BaEuPbP₂ in Cmc2₁ / PBE+U / E_form: -0.77 eV atom⁻¹